First-principles data

* trigonal O₂SSm₂ (P3̄m1): r2SCAN avg. on-site spring constant k of Sm 213 N/m, avg. on-site spring constant k of O 160 N/m, avg. on-site spring constant k of S 110 N/m
* Nowotny–Juza AsLiZn: r2SCAN avg. on-site spring constant k of Li 46 N/m, avg. on-site spring constant k of Zn 76 N/m, avg. on-site spring constant k of As 133 N/m
* triclinic BrF₃FrSb (P1̄): r2SCAN avg. on-site spring constant k of Fr 28 N/m, avg. on-site spring constant k of Sb 314 N/m, avg. on-site spring constant k of Br 31 N/m, avg. on-site spring constant k of F 110 N/m
* calcite-type NNaO₃: r2SCAN avg. on-site spring constant k of Na 52 N/m, avg. on-site spring constant k of N 960 N/m, avg. on-site spring constant k of O 383 N/m
* monoclinic HfTe₃ (P2₁/m): r2SCAN+rVV10 avg. on-site spring constant k of Hf 149 N/m, avg. on-site spring constant k of Te 96 N/m
* monoclinic Nb₁₂O₃₃W (C2): r2SCAN avg. on-site spring constant k of Nb 489 N/m, avg. on-site spring constant k of W 1037 N/m, avg. on-site spring constant k of O 227 N/m
* ZrNiBi (F-43m): r2SCAN avg. on-site spring constant k of Zr 112 N/m, avg. on-site spring constant k of Ni 83 N/m, avg. on-site spring constant k of Bi 143 N/m
* Li2O2 (P42/mnm): r2SCAN avg. on-site spring constant k of Li 91 N/m, avg. on-site spring constant k of O 200 N/m
* rhombohedral Mn₃O₆W (R3̄): r2SCAN+U avg. on-site spring constant k of Mn 134 N/m, avg. on-site spring constant k of W 553 N/m, avg. on-site spring constant k of O 196 N/m
* Ag3AuO2 (R-3m): r2SCAN avg. on-site spring constant k of Ag 120 N/m, avg. on-site spring constant k of Au 203 N/m, avg. on-site spring constant k of O 225 N/m
* Zn(NH3)CO3 (Pna21): r2SCAN+rVV10 avg. on-site spring constant k of Zn 198 N/m, avg. on-site spring constant k of C 909 N/m, avg. on-site spring constant k of O 411 N/m, avg. on-site spring constant k of N 832 N/m, avg. on-site spring constant k of H 269 N/m
* L12 Ag₃Mg: r2SCAN avg. on-site spring constant k of Mg 63 N/m, avg. on-site spring constant k of Ag 71 N/m
* monoclinic BaS₂Sn (Pm): r2SCAN+rVV10 avg. on-site spring constant k of Ba 80 N/m, avg. on-site spring constant k of Sn 108 N/m, avg. on-site spring constant k of S 81 N/m
* tetragonal As₄CdGa₂Sn (I4̄2m): r2SCAN+rVV10 avg. on-site spring constant k of Cd 106 N/m, avg. on-site spring constant k of Ga 134 N/m, avg. on-site spring constant k of Sn 176 N/m, avg. on-site spring constant k of As 161 N/m
* orthorhombic CoMg₂O₈V₂ (Cmce): r2SCAN+U avg. on-site spring constant k of Mg 160 N/m, avg. on-site spring constant k of Co 168 N/m, avg. on-site spring constant k of V 763 N/m, avg. on-site spring constant k of O 245 N/m
* tetragonal AlCu₂GaSe₄ (I4̄): r2SCAN avg. on-site spring constant k of Cu 63 N/m, avg. on-site spring constant k of Ga 151 N/m, avg. on-site spring constant k of Al 166 N/m, avg. on-site spring constant k of Se 149 N/m
* trigonal BaLiO₄P (P31c): r2SCAN avg. on-site spring constant k of Li 90 N/m, avg. on-site spring constant k of Ba 91 N/m, avg. on-site spring constant k of P 1021 N/m, avg. on-site spring constant k of O 320 N/m
* cubic Ba₄MnO₁₂Sn₃ (Im3̄m): r2SCAN+U avg. on-site spring constant k of Ba 125 N/m, avg. on-site spring constant k of Mn 301 N/m, avg. on-site spring constant k of Sn 404 N/m, avg. on-site spring constant k of O 161 N/m
* monoclinic Fe₄MgNiO₈ (C2/m): r2SCAN+U avg. on-site spring constant k of Mg 189 N/m, avg. on-site spring constant k of Ni 218 N/m, avg. on-site spring constant k of Fe 276 N/m, avg. on-site spring constant k of O 207 N/m
* hexagonal Co₇W (P6̄m2): r2SCAN avg. on-site spring constant k of W 214 N/m, avg. on-site spring constant k of Co 155 N/m
* A15 Nb₃Si (Pm3̄n): r2SCAN avg. on-site spring constant k of Nb 129 N/m, avg. on-site spring constant k of Si 111 N/m
* orthorhombic AlInO₃ (Pnma): r2SCAN avg. on-site spring constant k of In 258 N/m, avg. on-site spring constant k of Al 298 N/m, avg. on-site spring constant k of O 236 N/m
* rhombohedral S₂TlTm (R3̄m): r2SCAN+rVV10 avg. on-site spring constant k of Tl 27 N/m, avg. on-site spring constant k of Tm 139 N/m, avg. on-site spring constant k of S 98 N/m
* rhombohedral GeSb₂Se₄ (R3m): r2SCAN+rVV10 avg. on-site spring constant k of Ge 75 N/m, avg. on-site spring constant k of Sb 81 N/m, avg. on-site spring constant k of Se 71 N/m
* Zr2FePtSb2 (I-42d): r2SCAN avg. on-site spring constant k of Zr 193 N/m, avg. on-site spring constant k of Fe 172 N/m, avg. on-site spring constant k of Pt 184 N/m, avg. on-site spring constant k of Sb 181 N/m
* Sr2MgGe2O7 (P-421m): r2SCAN avg. on-site spring constant k of Sr 100 N/m, avg. on-site spring constant k of Mg 236 N/m, avg. on-site spring constant k of Ge 609 N/m, avg. on-site spring constant k of O 242 N/m
* trigonal GeHgTe (P3m1): r2SCAN+rVV10 avg. on-site spring constant k of Hg 32 N/m, avg. on-site spring constant k of Ge 59 N/m, avg. on-site spring constant k of Te 70 N/m
* orthorhombic GeSiTi (Cmcm): r2SCAN avg. on-site spring constant k of Ti 190 N/m, avg. on-site spring constant k of Ge 155 N/m, avg. on-site spring constant k of Si 142 N/m
* monoclinic CaO₄Sr (C2): r2SCAN avg. on-site spring constant k of Sr 147 N/m, avg. on-site spring constant k of Ca 129 N/m, avg. on-site spring constant k of O 182 N/m
* monoclinic C₃Nb₂Ti₂ (C2/m): r2SCAN avg. on-site spring constant k of Ti 260 N/m, avg. on-site spring constant k of Nb 288 N/m, avg. on-site spring constant k of C 253 N/m
* hexagonal Ca₂Mo₃O₈ (P6₃mc): r2SCAN+U avg. on-site spring constant k of Ca 147 N/m, avg. on-site spring constant k of Mo 405 N/m, avg. on-site spring constant k of O 200 N/m
* AgMnF6 (P-1): r2SCAN+U avg. on-site spring constant k of Ag 187 N/m, avg. on-site spring constant k of Mn 603 N/m, avg. on-site spring constant k of F 144 N/m